| formula | symmetry | system | method | remark | result |
|---|---|---|---|---|---|
| bare NiSi(010), in the setting Pnma, whose b is the shortest axis | - | Si atom (in I2Si; bonded to 2 I, and to 2 Si of the surface) of reacted SiI4 (split into I2Si (on Ni and Si) and 2 × I (on Ni and Si)), coverage 0.89 per nm² | RPBE ΔSCF on r2SCAN+rVV10 geometries | its lab check passed, but had no case like this; the thin slab distorts; the surface is metastable, as it has a lower form; other products may be lower | Si 2p3/2 core-electron binding energy (CEBE) from E_F on a scale anchored to one measured line 100.14 eV; Si 2p3/2 CLS relative to the substrate component 0.47 eV |
| InGaZnO4 quenched into the amorphous state at 270 K ps⁻¹ | - | Zn atom (bonded to 4 O; 3.72 Å from the defect) at an O vacancy holding one H (charge -1; as H on metal; the missing O was bonded to 2 In and 1 Ga; nearest metals Zn at 1.7 Å, In at 2.0 Å, In at 2.5 Å, Zn at 3.0 Å and Ga at 3.5 Å) | r2SCAN meta-GGA | not checked against measurements; a learned potential made the glass; it may ionize in a larger cell; metals trap two of the electrons, and in HSE06 such forms are almost never as stable as charge +1; without the cell's charged background, about 0.2 eV higher per unit of positive charge; with the core hole its sign may differ | Zn 1s binding energy shift in the initial-state approximation, relative to the Zn mean in the pristine film 0.28 eV; initial-state zinc 1s core-electron binding energy minus that of the same atom without the defect -0.06 eV |
| O-covered TiN(111) (1 ML O in the sites the next N layer would occupy), 1/3 of the O carrying H | - | full inhibitor layer of trimethoxy(propyl)silane (bound by Si(nPr)(OMe)3 + H* → SiC5H13O2* + CH4O), 1.8 molecules per nm² in a 1.62 nm² surface cell | r2SCAN+rVV10 | this method missed its lab check on layers' densities and losses | reaction energy per molecule, averaged over the layer -0.84 eV; ΔE for re-adding the most weakly bound molecule to the layer -0.73 eV |
| *CH3N(CH2)CH3 → *CH3N(CH)CH3 + *H over Co(0001) | - | - | harmonic transition-state theory on optB88-vdW//rev-vdW-DF2 | the same calculation in rev-vdW-DF2 missed its lab check on barriers | log10 k_fwd (s⁻¹) at 200 °C 7.9; log10 k_fwd (s⁻¹) at 300 °C 8.8; log10 k_fwd (s⁻¹) at 400 °C 9.5; log₁₀(k_−1/s⁻¹), reverse step, per site with θ = 1 for each reacting adsorbate, T = 300 °C 7.9 |
| gaseous MoCl5(NMe3)⁻ | - | triplet, anion of: pentachloro(trimethylamine)molybdenum | ωB97M-V//ωB97X-D3(BJ) | the singlet is spin-contaminated, so the true gap is probably about twice this | singlet energy relative to the triplet (without ZPE) 0.35 eV |
| MgSiO3 in the amorphous state | - | one H2 molecule, at the bottleneck of one simulation cell, within a ring of 4 Mg, 1 Si and 5 O, centered 1.81 Å from the nearest atom of the unperturbed glass, shortest contact H···O 1.87 Å | r2SCAN+rVV10 | not checked against measurements; a learned potential made the glass; bonds of the glass change; counted from a lower form of the glass | E_a for permeation (highest transition state on the easiest route through the glass vs. the free gas) 0.94 eV; migration energy E_m (deepest site to the peak of the lowest-barrier path across the glass) 1.09 eV; change in the permeation barrier due to zero-point motion 0.18 eV |
| methylated amorphous SiO2 (a model of SiOCH), with 2.8 Si-CH3 and 1.4 OH per nm² | - | reaction O-H* + B2H6 → O-BH2* + BH3* + H2 (with further changes of bonds), 1.45 nm² cell, gas at 10 Pa | transition-state theory on r2SCAN+rVV10 | not checked against measurements; one patch of a glass that a learned potential made; other bonds change too; the slab may have a lower form | activation energy from the local Arrhenius slope for gaseous product desorption at 250 °C 0.19 eV; log10 of the pre-exponential factor for product desorption in s⁻¹ at 250 °C 12.8; log10 k in s⁻¹ for the product desorption step at 250 °C 10.9 |
| Si(111), each top Si atom capped by one H, after adsorption of 3.5 HCl nm⁻² | - | removal of one surface atom as SiCl4(g), in-plane supercell area: 1.15 nm2 | r2SCAN+rVV10 | not checked against measurements; a rebuilt layer, which a real surface needn't reach; an upper bound | energy of removal at the most favourable site found, using surface ligands where any are needed 2.68 eV |
| gas-phase reaction CoHBr → Co + HBr | - | - | CCSD(T)//PBE0-D3(BJ) | not checked against measurements | ΔH_rxn at 298 K 195.4 kJ mol⁻¹ |
| tungsten disilicide | I4/mmm, #139 | C11b-type structure, fully relaxed shear deformation in the (011)[100] system | r2SCAN meta-GGA | - | separation of the tungsten–silicon neighbours most extended by the load when sheared to 0% strain 2.610 Å; separation of the tungsten–silicon neighbours most extended by the load when sheared to 1.4% strain 2.627 Å; separation of the tungsten–silicon neighbours most extended by the load when sheared to 3.5% strain 2.655 Å; separation of the tungsten–silicon neighbours most extended by the load when sheared to 7% strain 2.706 Å; separation of the tungsten–silicon neighbours most extended by the load when sheared to 10.5% strain 2.765 Å; separation of the tungsten–silicon neighbours most extended by the load when sheared to 14% strain 2.846 Å |
| β-Si3N4(0001) with 6.0 NH2 and 6.0 NH per nm² | - | reaction N-H* + MgCp2 → N-Mg(C5H5)* + CpH (first ligand exchange), 1.50 nm² cell | HSE06-D3(BJ)//r2SCAN+rVV10 | not checked against measurements | binding energy before reaction (negative if bound) -0.85 eV; energy change on going from the separated reactants to the separated products 0.05 eV; reaction energy for the lowest-energy site found, between separated reactants and separated products -0.44 eV; energy of reaction from isolated reactants to adsorbed products, before any product desorbs 0.30 eV |
| perovskite-type SrHfO3 | - | film orientation (001), biaxial strain 0%, space group Pnma (No. 62), pseudocubic frame with a ≤ b, single domain, temperature 0 K, constant strain | DFT (PBEsol) | not checked against measurements | lowest principal static k-value 27.6; median eigenvalue of the static permittivity tensor ε_s 30.9; static dielectric constant κ along the highest-permittivity principal axis 32.0 |
| gas-phase dissociative electron attachment e⁻ + Si(allyl)Cl3 → SiCl3⁻ + allyl | - | - | PBE0-D3(BJ)//ωB97X-D3(BJ) | not checked against measurements | 0 K thermochemical limit for the reaction 0.32 eV |
| hydroxylated monoclinic HfO2(001), with 7.6 bridging OH per nm² | - | reaction O-H* + O-Hf(NEtMe)3* → (O)2Hf(NEtMe)2* + HNEtMe (later ligand exchange; following O-H* + Hf(NEtMe)4 → O-Hf(NEtMe)3* + HNEtMe; the grafted Hf is bonded to two O and one OH of the surface), 1.06 nm² cell | ωB97M-V//r2SCAN+rVV10 | not checked against measurements | E_rxn to fully separated products 0.72 eV; E_rxn to the isolated products, best site sampled 0.61 eV; reaction energy ΔE before by-product desorption, products adsorbed -0.70 eV; E_des of the gaseous product 1.42 eV |
| 5-layer stack of GaSe in AbbA BccB AbbA BccB AbbA stacking | - | bottom-up stacking notation, uppercase anions | DFT-LDA | not checked against measurements | lattice parameter fixed to that of the isolated monolayer 3.706 Å; electrostatic potential of the top vacuum region relative to the bottom one 0.0 mV; P_2D (out of plane, positive upward) 0.000 pC/m |
| HCl adsorbed on hydroxylated hexagonal La2O3(0001), with 10.0 OH per nm² | - | coverage 0.83 per nm², reacted: split into Cl (on La) and H (on O), 1 Cl-H bond opened | rev-vdW-DF2//r2SCAN+rVV10 | not checked against measurements; one of several forms of this termination; the surface is metastable, as it has a lower form; other products may be lower | energy of reactive adsorption from the gas phase, negative for exothermic adsorption -2.03 eV |
| amorphous In-Ga-Zn oxide (In:Ga:Zn = 2:1:1) | - | O atom (bonded to 2 In and 2 Zn; 2.66 Å from the defect) at an O vacancy holding one H (charge +1; as H on metal; the missing O was bonded to 3 In and 1 Zn; nearest metals Zn at 1.9 Å, In at 2.2 Å, In at 2.4 Å, In at 2.6 Å and In at 3.5 Å) | LAK on r2SCAN geometries | such values missed their lab check; a learned potential made the glass | oxygen-17 quadrupolar coupling C_Q -1.10 MHz |
| Ru(0001) with Ti on 1/4 of the lattice sites of the first layer | - | - | RPBE | the added element's arrangement is assumed | work function 4.56 eV |
| gaseous BMe2(StBu) | - | name: (tert-butanethiolato)dimethylborane | r2SCAN-D4//ωB97X-D3(BJ) | not checked against measurements; the ion is at best metastable | EA_ad -0.38 eV; vertical detachment energy of the anion 0.53 eV |
| SiH3CH3 adsorbed on Sc/Si-terminated ScSi(010) (axes c < a < b) | - | - | r2SCAN+rVV10//rev-vdW-DF2 | the same calculation in rev-vdW-DF2 missed its lab check on binding energies | free energy of adsorption with harmonic vibrational contributions at 200 °C and 10 Pa -0.05 eV; free energy of adsorption with harmonic vibrational contributions at 300 °C and 10 Pa 0.19 eV; free energy of adsorption with harmonic vibrational contributions at 400 °C and 10 Pa 0.42 eV |
| gaseous IrClBr | - | name: bromochloroiridium | ωB97X-D3(BJ) | - | charge on the Ir atom from Hirshfeld population analysis (HPA) 0.24 e; charge on the Cl atom from Hirshfeld population analysis (HPA) -0.14 e; charge on the Br atom from Hirshfeld population analysis (HPA) -0.10 e; Hirshfeld atomic spin population of iridium 2.38; Hirshfeld atomic spin population of chlorine 0.29; Hirshfeld atomic spin population of bromine 0.32 |
| the reaction NH* → H* + N* on Si-terminated ZrSi2(021) (axes c < a < b) | - | - | rev-vdW-DF2 | - | N-H separation at the saddle point for the dissociating bond 1.50 Å; modulus of the imaginary harmonic frequency of the transition structure on a rigid slab 1424 cm^-1; Q_ads^TS (Bader, net) -1.66 e; ΔE_ZPE‡ for the forward reaction -0.17 eV |
| gas-phase electron-impact dissociative ionization As(CF3)3 + e⁻ → As(CF3)2⁺ (rearranged) + CF3 + 2e⁻ | - | - | r2SCAN-D4//ωB97X-D3(BJ) | not checked against measurements | 0 K thermochemical limit for the reaction 11.39 eV |
| OH-terminated amorphous WO3 (4.1 groups/nm², a model for natively oxidized W) compared to OH-terminated amorphous SiO2 (4.1 groups/nm²) | - | initial uptake of MoOCl4 with no inhibitor, at 10 Pa precursor | transition-state theory on HSE06-D3(BJ)//r2SCAN+rVV10 (no better than guessing on published processes) | r2SCAN+rVV10 missed its lab check on sticking probabilities; first steps on ideal surfaces, not a film's selectivity; one patch of a glass that a learned potential made; the slab has a lower form; this approach missed its lab check on selectivity; uptake on oxidised W may be too low | decades of uptake selectivity, oxidised W over SiO2, at 250 °C -0.1; decades of uptake selectivity, oxidised W over SiO2, at 400 °C 0.2; decades of uptake selectivity, oxidised W over SiO2, at 550 °C 0.4 |
| the gas-phase dissociative electron attachment e⁻ + CBr2 → CBr + Br⁻ | - | - | PBE0-D3(BJ)//ωB97X-D3(BJ) | not checked against measurements | 0 K thermochemical limit for the reaction -0.51 eV |
| bcc Mo Σ5 (310)[001] symmetrical tilt grain boundary containing Ta | - | solute in place of Mo, solute density per area 3.19 nm⁻² | LAK + Landauer transport | the same calculation in r2SCAN missed its lab check on pure metals' clean boundaries; the solute hardly binds there; the solute's site lies off the boundary plane; may not be converged | RA_doped − RA_clean 0.086 fΩ m²; Sharvin-corrected specific resistance 0.789 fΩ m²; mean probability of electron backscattering at the interface 48.3 %; G/A (Landauer) 0.6122 ×10¹⁵ S/m² |
| a-InGaZnO (In:Ga:Zn = 2:3:1) | - | Ga atom (neighbours O at 1.80, 1.86, 1.89, 1.90 and 2.17 Å; nearest metal Zn at 2.84 Å; 2.58 Å from the defect) at interstitial H (charge 0; as H on metal; nearest metals Zn at 1.8 Å, Ga at 2.6 Å, Ga at 2.7 Å, Ga at 2.9 Å and Zn at 3.1 Å) | HSE06 on r2SCAN geometries | a learned potential made the glass; this method's Ga and In couplings were 30 to 70% too small in two measured radicals; the isotropic part lacks core polarization; this form is never the stable one in HSE06 | isotropic average Tr(A)/3 of the ⁶⁹Ga hyperfine tensor -27.4 MHz; principal hyperfine parameter A_ii(⁶⁹Ga), smallest by absolute value -26.7 MHz; ⁶⁹Ga hyperfine tensor eigenvalue of second-largest magnitude -27.6 MHz; gallium-69 principal hyperfine parameter A of largest magnitude -27.9 MHz |
| amorphous WO3 with 4.1 OH per nm² (a model of tungsten's native oxide) | - | reaction O-H* + MoO2Cl2 → O-MoO2Cl* + HCl at a full inhibitor layer of (dimethylamino)trimethylsilane (bound by SiMe3(NMe2) + H* → SiC3H9* + C2H7N; 2.7 per nm²), 1.46 nm² cell | optB88-vdW//r2SCAN+rVV10 | not checked against measurements; from a constrained structure, not a true saddle; one patch of a glass that a learned potential made; the products lie above the transition state | E_TS relative to the separated reactants 0.96 eV; shift of the transition-state energy by the inhibitor, inhibited less uninhibited surface, each at its best site 1.24 eV |
| gallium zinc oxide (amorphous, 1 Ga per 2 Zn) | - | metal with a share of the trapped electrons at an O vacancy holding one H (charge -1; with two electrons trapped on metals) | HSE06 ΔSCF on r2SCAN geometries | not checked against measurements; a learned potential made the glass; some sites may ionize in a larger cell; some sites include a lasting rearrangement of the glass; most sites are probably less stable than at charge +1 | 1σ spread of the Zn 2p core-level binding-energy shift over 6 sites where that atom is Zn 0.42 eV |
| gas-phase reaction Ru(dmpd)2 → Ru(CH3C(CH2)CHC(CH2)CH2) + Hdmpd | - | Hdmpd: 2,4-dimethyl-1,3-pentadiene, dmpd: 2,4-dimethylpentadienyl | r2SCAN-D4//PBE0-D3(BJ) | the same calculation in ωB97M-V missed its lab check on main-group barriers; the saddle lies below the separated products | ΔH‡ at 298 K for one step 239.2 kJ mol⁻¹ |
| single Ni atom on S-deficient freestanding monolayer GaS, one S atom removed from the top surface | - | - | rev-vdW-DF2 on r2SCAN+rVV10 geometries | not checked against measurements; a trap on the path costs more to leave; from below, a trap on the path costs more to leave | penetration barrier from above, relative to the landing site 1.57 eV; crossing barrier from the lower face to the upper face, with the landed adatom as initial state 0.43 eV |
| a-Ta2O5 (4.7 OH/nm²) after the reaction O-H* + Ru(EtCp)2 → O-Ru(EtCp)* + EtCpH | - | reaction Ru(EtCp)* + H2 → RuH(EtCp)* + H* (with that H on an atom that held the fragment), 1.27 nm² periodic slab model | ωB97M-V//r2SCAN+rVV10 | not checked against measurements; one patch of a glass that a learned potential made; the slab has a lower form | E_TS relative to the separated reactants 0.87 eV; ΔE_r for forming the adsorbed products from the non-interacting reactants 0.21 eV |